r²SCAN+rVV10 gives nickel diselenide (NiSe$_{2}$) (space group P-3m1) a density of states within about 0.4 eV of the Fermi level of 0.435 states/eV per atom.

DFT-LDA predicts that Ca3 Lu2 Ni6 Y1 (space group Cmmm) has a density of states within about 0.4 eV of the Fermi level of 0.587 states/eV per atom.

DFT-LDA gives Sn5Ge4C3 (space group P3m1) a density of states within about 0.4 eV of the Fermi level of 0.389 states/eV per atom.

HSE12s predicts that Hf1 In1 Nb3 Pd1 (space group P1) has a density of states within about 0.4 eV of the Fermi level of 0.655 states/eV per atom.

optPBE-vdW predicts that Pd4 Ta1 Ti1 Zn2 (space group Cmmm) has a density of states within about 0.4 eV of the Fermi level of 0.767 states/eV per atom, a spin polarisation near the Fermi level of 12.97 % and a largest spin moment on one atom of 0.354 μB.

r2SCAN meta-GGA predicts that BaCaIn2N2 (space group Imma) has a density of states within about 0.4 eV of the Fermi level of 0.175 states/eV per atom.

rev-vdW-DF2 gives CoRhPt4Al6 (space group I4/mmm) a density of states within about 0.4 eV of the Fermi level of 0.373 states/eV per atom.

DFT (PBEsol) predicts that Au6 Ga3 Nb2 Ta1 (space group Cmmm) has a density of states within about 0.4 eV of the Fermi level of 0.507 states/eV per atom.

r2SCAN meta-GGA predicts that Mo2 Pt2 Se7 Te1 (space group P3m1) (remark: doubtful: a missing or small moment may come from starting with too little spin, or none) has a density of states within about 0.4 eV of the Fermi level of 0.472 states/eV per atom.

r2SCAN meta-GGA gives Ga1 La2 Si3 (space group C2) a density of states within about 0.4 eV of the Fermi level of 0.381 states/eV per atom.

DFT (PBEsol) gives Ag4 Au3 Bi4 Cu1 (space group I-42m) a density of states within about 0.4 eV of the Fermi level of 0.319 states/eV per atom.

DFT (PBEsol) gives rhodium monoboride (RhB) (space group I4/mmm) (remark: doubtful: it relaxed to a cell whose proportions differ from the given one's by over 8%) a density of states within about 0.4 eV of the Fermi level of 0.391 states/eV per atom and a highest zone-centre vibration of the computed cell of 714.8 cm⁻¹.